DFT results

Sc2SbSe in Pmmn by DFT-r2SCAN → spin polarisation of the current, negative for the minority spin 0.00 %, lowest plasma frequency of any direction 2.79 eV, highest plasma frequency of any direction 3.97 eV, resistivity times mean free path 21.8 10⁻¹⁶ Ω m², resistivity times mean free path, along the best axis 14.7 10⁻¹⁶ Ω m², resistivity times mean free path, along the worst axis 30.5 10⁻¹⁶ Ω m²
Ti6CuAg2 in I4/mmm by DFT-r2SCAN → spin polarisation of the current, negative for the minority spin 0.00 %, lowest plasma frequency of any direction 2.22 eV, highest plasma frequency of any direction 3.22 eV, resistivity times mean free path 20.0 10⁻¹⁶ Ω m², resistivity times mean free path, along the best axis 16.6 10⁻¹⁶ Ω m², resistivity times mean free path, along the worst axis 33.2 10⁻¹⁶ Ω m²
ScTe in P6_3/mmc by DFT-r2SCAN → spin polarisation of the current, negative for the minority spin 0.00 %, lowest plasma frequency of any direction 1.73 eV, highest plasma frequency of any direction 2.49 eV, resistivity times mean free path 31.1 10⁻¹⁶ Ω m², resistivity times mean free path, along the best axis 27.3 10⁻¹⁶ Ω m², resistivity times mean free path, along the worst axis 42.7 10⁻¹⁶ Ω m²
LuC in Fm-3m by DFT-r2SCAN → spin polarisation of the current, negative for the minority spin 0.00 %, lowest plasma frequency of any direction 7.16 eV, highest plasma frequency of any direction 7.16 eV, resistivity times mean free path 6.4 10⁻¹⁶ Ω m², resistivity times mean free path, along the best axis 6.4 10⁻¹⁶ Ω m², resistivity times mean free path, along the worst axis 6.4 10⁻¹⁶ Ω m²
NaZn2Bi2 in P-3m1 by r2SCAN+rVV10 → spin polarisation of the current, negative for the minority spin 0.00 %, root-mean-square Fermi velocity 6.75 10⁵ m/s, lowest plasma frequency of any direction 0.96 eV, resistivity times mean free path 23.5 10⁻¹⁶ Ω m², resistivity times mean free path, along the best axis 16.1 10⁻¹⁶ Ω m², resistivity times mean free path, along the worst axis 275.3 10⁻¹⁶ Ω m²
Sb2Te in P-3m1 by r2SCAN+rVV10 → spin polarisation of the current, negative for the minority spin 0.00 %, root-mean-square Fermi velocity 13.77 10⁵ m/s, lowest plasma frequency of any direction 8.80 eV, resistivity times mean free path 8.6 10⁻¹⁶ Ω m², resistivity times mean free path, along the best axis 7.9 10⁻¹⁶ Ω m², resistivity times mean free path, along the worst axis 8.9 10⁻¹⁶ Ω m²
ZrIr in Cmcm by DFT-r2SCAN → spin polarisation of the current, negative for the minority spin 0.00 %, lowest plasma frequency of any direction 2.41 eV, highest plasma frequency of any direction 5.78 eV, resistivity times mean free path 17.5 10⁻¹⁶ Ω m², resistivity times mean free path, along the best axis 9.9 10⁻¹⁶ Ω m², resistivity times mean free path, along the worst axis 47.0 10⁻¹⁶ Ω m²
TiMo2 in I4/mmm by DFT-r2SCAN → spin polarisation of the current, negative for the minority spin 0.00 %, lowest plasma frequency of any direction 4.25 eV, highest plasma frequency of any direction 6.84 eV, resistivity times mean free path 7.8 10⁻¹⁶ Ω m², resistivity times mean free path, along the best axis 6.2 10⁻¹⁶ Ω m², resistivity times mean free path, along the worst axis 15.7 10⁻¹⁶ Ω m²